DFT results

According to PBEsol + Landauer transport, phosphorus occupying aluminum sites at a Σ7 (321)/[-111] symmetrical tilt boundary in NiAl with the CsCl structure (boundary loaded with 1.09 solute atoms per nm²) (remark: the same calculation in r2SCAN missed its lab check on pure metals' clean boundaries; may not be converged) has a RA_doped − RA_clean of 0.080 fΩ m², an area-specific resistance of 0.789 fΩ m², a mean reflection coefficient for electrons of 45.3 % and an area-normalized Landauer conductance of 0.5736 ×10¹⁵ S/m².
At the LAK + Landauer transport level, B at the Σ3 (111)[1-10] STGB of Mo (bcc) (interstitial solute, 1.45×10¹⁴ atoms/cm²) (remark: the same calculation in r2SCAN missed its lab check on pure metals' clean boundaries; may not be converged) shows a RA_doped − RA_clean of 0.013 fΩ m², an area-specific resistance of 0.817 fΩ m², a mean reflection coefficient for electrons of 48.7 % and an area-normalized Landauer conductance of 0.5961 ×10¹⁵ S/m².
At the LAK + Landauer transport level, P at the (20-21)[1-210] symmetric tilt grain boundary in hcp Ru (substituting for Ru, 4.18 solute atoms per nm²) (remark: the same calculation in r2SCAN missed its lab check on pure metals' clean boundaries; may not be converged) shows a RA_doped − RA_clean of 0.232 fΩ m², an area-specific resistance of 0.698 fΩ m², a mean reflection coefficient for electrons of 51.2 % and an area-normalized Landauer conductance of 0.7337 ×10¹⁵ S/m².
At the PBEsol + Landauer transport level, B at the Σ11 (113)[1-10] symmetric tilt grain boundary in fcc Rh (interstitial, 2.78 solute atoms per nm²) (remark: the same calculation in r2SCAN missed its lab check on pure metals' clean boundaries; may not be converged) shows a RA_doped − RA_clean of 0.027 fΩ m², an area-specific resistance of 0.229 fΩ m², a mean reflection coefficient for electrons of 34.9 % and an area-normalized Landauer conductance of 1.526 ×10¹⁵ S/m².
According to LAK + Landauer transport, Mg at the Σ11 (113)[1-10] symmetric tilt grain boundary in fcc Cu (substituting for Cu, 1.18 solute atoms per nm²) (remark: the same calculation in r2SCAN missed its lab check on pure metals' clean boundaries; may not be converged) has a RA_doped − RA_clean of 0.0066 fΩ m², an area-specific resistance of 0.0736 fΩ m², a mean reflection coefficient for electrons of 7.69 % and an area-normalized Landauer conductance of 1.045 ×10¹⁵ S/m².
At the PBEsol + SOC + Landauer transport level, Sc at the Σ11 STGB (boundary plane (113), tilt axis [1-10]) in fcc Ir (taking the place of iridium atoms, 1.17 solute atoms per square nanometre) (remark: the same calculation in r2SCAN missed its lab check on pure metals' clean boundaries; may not be converged) shows a RA_doped − RA_clean of 0.088 fΩ m², an area-specific resistance of 0.416 fΩ m², a mean reflection coefficient for electrons of 44.7 % and an area-normalized Landauer conductance of 1.073 ×10¹⁵ S/m².
At the PBEsol + Landauer transport level, C at the asymmetric 31° grain boundary (-5 -3 4)/(-3 2 1) in θ-CuAl2 (lowest arrangement found, 5.44 solute atoms per nm²) (remark: the same calculation in r2SCAN missed its lab check on pure metals' clean boundaries; the solute changed the boundary's structure; a lower structure may exist) shows a RA_doped − RA_clean of 0.345 fΩ m², an area-specific resistance of 1.28 fΩ m², an average probability that an electron coming from the (-5 -3 4) grain is reflected of 56.3 %, an average probability that an electron coming from the (-3 2 1) grain is reflected of 54.9 % and an area-normalized Landauer conductance of 0.4353 ×10¹⁵ S/m².
At the r2SCAN + Landauer transport level, Cl substituting for Ru at the Σ3 (111)[1-10] symmetric tilt grain boundary in CsCl-type RuAl (1.62 solute atoms per nm²) (remark: this method missed its lab check on pure metals' clean boundaries; the functionals differ widely on the added resistance; may not be converged) shows a RA_doped − RA_clean of 0.060 fΩ m², an area-specific resistance of 1.56 fΩ m², a mean reflection coefficient for electrons of 68.4 % and an area-normalized Landauer conductance of 0.4389 ×10¹⁵ S/m².